DFT results

| compound | space group | system | functional | remark | result |
|---|---|---|---|---|---|
| YAlGe | Cmcm, No. 63 | - | SCAN | - | electronic density of states near the Fermi level (within about 0.2 eV) 0.255 states/eV per atom |
| MoCrGe2S2 | P2/m, No. 10 | - | PBEsol | not the ground state | electronic density of states near the Fermi level (within about 0.2 eV) 0.604 states/eV per atom; spin polarisation of the electronic states near the Fermi level 15.05 %; largest local spin magnetic moment μ_spin 0.916 μ_B |
| ScBN2 | C2/m, No. 12 | - | r2SCAN | - | electronic density of states near the Fermi level (within about 0.2 eV) 0.066 states/eV per atom |
| NbWS3Se | P3m1, No. 156 | -1% uniaxial strain parallel to [11-20] | PBE | - | electronic density of states near the Fermi level (within about 0.2 eV) 0.439 states/eV per atom |
| MoAs | I41md | - | r2SCAN+rVV10 | - | electronic density of states near the Fermi level (within about 0.2 eV) 0.640 states/eV per atom; average electron speed at the Fermi level 3.694 10⁵ m/s |
| Hf3Cr3C4 | P3m1, No. 156 | - | LDA | doubtful | electronic density of states near the Fermi level (within about 0.2 eV) 0.338 states/eV per atom; spin polarisation of the electronic states near the Fermi level -8.99 %; largest local spin magnetic moment μ_spin 1.951 μ_B |
| Ce2GaSb4As | I4mm, No. 107 | -1.2% (001) biaxial strain | MS2 | - | electronic density of states near the Fermi level (within about 0.2 eV) 0.880 states/eV per atom |
| 1T-TaSe2 | - | - | LDA | - | electronic density of states near the Fermi level (within about 0.2 eV) 0.492 states/eV per atom; average electron speed at the Fermi level 5.665 10⁵ m/s |
| PtCdSi | F-43m, No. 216 | - | PBEsol | - | electronic density of states near the Fermi level (within about 0.2 eV) 0.417 states/eV per atom; average electron speed at the Fermi level 9.717 10⁵ m/s |
| WPtS4 | P-6m2, No. 187 | - | LDA | - | electronic density of states near the Fermi level (within about 0.2 eV) 0.527 states/eV per atom |
| PbSnO2Te | I4mm, No. 107 | - | PBE | - | electronic density of states near the Fermi level (within about 0.2 eV) 0.330 states/eV per atom |
| TiNbSiGe | Pmmm, No. 47 | - | PBE | - | electronic density of states near the Fermi level (within about 0.2 eV) 0.547 states/eV per atom |
| HfTaNb2N4 | P2/m, No. 10 | - | RPBE | - | electronic density of states near the Fermi level (within about 0.2 eV) 0.397 states/eV per atom |
| Pa | I4/mmm, No. 139 | - | AM05+SOC | - | electronic density of states near the Fermi level (within about 0.2 eV) 2.405 states/eV per atom; average electron speed at the Fermi level 4.488 10⁵ m/s |
| TaSi2CGe2 | P3m1, No. 156 | - | r2SCAN | - | electronic density of states near the Fermi level (within about 0.2 eV) 0.312 states/eV per atom |
| TaNb4C5 | C2/m, No. 12 | - | optB88-vdW | - | electronic density of states near the Fermi level (within about 0.2 eV) 0.359 states/eV per atom |